DFT results

compound	space group	system	functional	remark	result
(0 1 0)-oriented Sc3Si surface	Pnma, #62	12.6 Å film	r²SCAN	-	electron work function 3.13 eV
(1 1 0)-oriented Ru5Hf4Y surface	P4/mmm, #123	4.6 Å film	HSE03	doubtful: it includes the strain energy of another functional's geometry	surface energy per unit area 2.28 J/m²
Ag2Ta5Hf	P-4m2, #115	-	PBEsol	-	formation enthalpy 0.18 eV per atom
PtRhYSi2	P4/nmm, #129	neutral Y-site vacancy (VY), 40-atom cell, from the pure elements	r2SCAN+SOC	-	energy of formation 4.41 eV